Computed values

GeScBiTe4 (I-4m2, no. 119)
functional: DFT-r2SCAN
remark: doubtful: the cell and its end members may not have kept one structure
mixing energy relative to GeSc2Te4 and GeBi2Te4 in the I-4m2 structure: 18.52 meV/atom